Relaxed structures from a DFT study of HfCp2Cl2 adsorbed on amorphous SiO2 with 4.1 OH per nm²

They can include metastable forms and reference structures, such as a clean host or a free molecule. Learned potentials proposed many of the starting structures, and made any amorphous part.

A slab (C10Cl2H22HfO60Si29), relaxed in r2SCAN+rVV10 with the first 34 atoms held:
124
Lattice="12.0481 0 0 -0.1842 12.0409 0 0 0 32" pbc="T T F"
H 6.495 8.504 5
H 1.397 2.37 5.221
H 5.891 4.253 5.189
H 11.44 11.547 5.236
O 0.269 11.591 5.618
O 0.771 2.226 5.933
O 8.161 3.645 6.092
H 10.633 4.226 6.212
Si 6.606 3.958 6.436
Si 6.571 8.685 6.449
Si 0.771 0.764 6.654
O 7.192 10.182 6.744
H 2.94 4.14 6.884
Si 9.444 3.98 7.027
O 5.941 2.668 7.147
O 7.549 7.546 7.092
O 5.076 8.57 7.086
O 2.237 0.405 7.21
O 6.488 5.182 7.481
O 9.145 0.083 7.704
O 11.695 0.874 7.784
O 9.067 5.368 7.81
O 3.884 10.753 7.875
O 9.703 2.679 7.951
Si 7.654 6.183 7.968
Si 7.948 10.878 8
Si 3.326 0.06 8.346
Si 10.2 1.178 8.301
Si 4.285 9.267 8.312
O 8.806 9.659 8.647
O 2.967 8.441 8.835
O 6.863 11.426 9.101
O 5.329 9.28 9.562
O 2.308 11.819 9.685
Si 3.009 4.289 8.329
O 2.992 5.883 8.475
O 4.472 1.164 8.661
Si 5.366 2.516 8.671
O 4.382 3.747 8.988
O 1.8 3.566 9.135
O 7.317 6.415 9.536
Si 2.833 7.025 9.574
O 6.523 2.626 9.822
O 10.357 1.097 9.901
Si 9.195 9.465 10.213
O 1.376 6.823 10.264
O 10.685 9.984 10.48
O 11.73 3.281 10.559
O 4.115 7.032 10.585
Si 1.298 3.312 10.658
O 8.996 7.952 10.714
Si 7.113 11.488 10.706
O 9.046 3.182 10.773
Si 10.455 2.361 10.917
Si 4.956 8.399 10.91
O 7.978 0.859 11.021
Si 7.618 2.429 11.008
Si 7.651 7.075 10.967
Si 2.006 0.288 11.137
O 8.177 10.353 11.102
O 1.954 1.921 11.213
O 0.33 11.789 11.357
O 6.399 7.989 11.49
O 1.706 4.603 11.588
Si 1.152 6.135 11.721
O 5.876 11.341 11.741
O 3.975 9.269 11.849
Si 11.436 10.563 11.786
O 7.927 6.038 12.17
O 11.699 6.139 12.346
O 0.259 9.31 12.318
O 2.755 11.631 12.274
O 10.719 1.817 12.404
O 7.163 2.73 12.537
O 1.955 7.17 12.699
O 10.378 11.186 12.86
Si 3.366 10.281 12.953
Si 1.171 8.456 13.35
Si 5.957 11.278 13.391
Si 10.351 0.657 13.47
H 3.223 5.175 13.561
H 8.016 10.416 13.593
Si 8.234 6.446 13.729
O 9.687 7.199 13.738
O 8.782 0.862 13.801
Si 11.18 6.613 13.838
Si 7.457 1.808 13.872
O 2.285 9.493 13.879
O 7.111 10.24 13.878
O 4.56 10.704 13.939
O 6.256 0.727 13.985
H 7 8.297 14.155
H 5.31 3.727 14.34
O 7.092 7.359 14.382
O 0.142 7.773 14.403
Cl 1.287 3.191 14.497
C 3.683 5.225 14.533
O 8.388 5.092 14.625
O 11.284 0.793 14.774
H 11.871 1.564 14.817
C 4.782 4.442 14.947
H 11.821 4.723 14.933
H 9.312 4.96 14.916
O 11.083 5.352 14.854
H 3.459 0.831 15.027
H 7.684 3.67 15.036
O 7.428 2.73 15.179
C 3.274 6.026 15.617
H 2.429 6.697 15.642
C 3.432 1.23 16.03
H 5.517 1.938 16.321
Hf 2.893 3.645 16.323
C 5.084 4.793 16.289
H 1.311 0.903 16.653
C 4.518 1.813 16.709
C 4.147 5.761 16.704
C 2.299 1.269 16.889
H 5.891 4.388 16.879
H 4.085 6.211 17.683
Cl 1.278 4.662 17.765
C 4.052 2.251 17.978
C 2.688 1.88 18.094
H 4.643 2.743 18.736
H 2.047 2.085 18.935
